PBE gives a neutral Sb vacancy in Mg3Sb2 in P-3m1 (30-atom cell, Sb-rich) a formation energy of 2.4 eV. PET-OMat-S (machine-learned potential) predicts that a neutral Si vacancy (site 1 of 2) in R8 silicon (-1% biaxial (0001) strain, 32-atom supercell, elemental reference states) has a formation energy of 2.1 eV. optB86b-vdW predicts that a neutral Se vacancy (6-fold site) in GeSb$_2$Se$_2$Te$_2$ in R3m, no. 160 (28-atom simulation cell, with respect to the elemental phases) (remark: doubtful: it includes the strain energy of another functional's geometry) has a formation energy of 1.8 eV. PBEsol predicts that a neutral Al vacancy in scandium aluminate in R-3, no. 148 (40-atom simulation cell, with respect to the elemental phases) (remark: doubtful: it includes the strain energy of another functional's geometry) has a formation energy of 12.4 eV. LDA gives a neutral As vacancy in Al5P3As2 in I-4m2 (50-atom cell, from the pure elements) (remark: doubtful: it includes the strain energy of another functional's geometry) a formation energy of 4.0 eV. PBE predicts that a neutral Ir vacancy in IrO2 in P42/mnm (24-atom cell, O-rich) (remark: doubtful: it includes the strain energy of another functional's geometry) has a formation energy of 0.2 eV. r2SCAN gives neutral Ga on the Al site in luzonite AlGa$_3$As$_4$ in P-43m, no. 215 (64-atom simulation cell, with respect to the elemental phases) a formation energy of 0.3 eV. SevenNet-l3i5 (machine-learned potential) predicts that neutral Nb on the Mo site in NbMoSe$_4$ in P-6m2, no. 187 (24-atom simulation cell, with respect to the elemental phases) (remark: doubtful: it includes the strain energy of another functional's geometry) has a formation energy of -0.4 eV. rSCAN predicts that a neutral native H interstitial in cotunnite-type calcium hydride in Pnma, no. 62 (24-atom host supercell, Ca-rich regime) (remark: doubtful: it includes the strain energy of another functional's geometry) has a formation energy of 2.8 eV. PBEsol predicts that neutral Ru on the Al site in ruthenium aluminide in R-3m, no. 166 (in-plane strain: +1% biaxial, plane: (111), cell size: 32 atoms, μ_Ru at the Ru-rich limit) has a formation energy of 1.1 eV. SevenNet-0 (machine-learned potential) gives a neutral H interstitial in GaAlP2 in P3m1 (36-atom cell, from the pure elements) a formation energy of 0.6 eV. MACE-MPA-0 (machine-learned potential) gives neutral Pt on the Mg site (next to 4 Li, 1 Ni and 3 Pt) in Li$_2$Mg$_4$PtNi in R-3m, no. 166 (32-atom simulation cell, with respect to the elemental phases) a formation energy of -0.2 eV.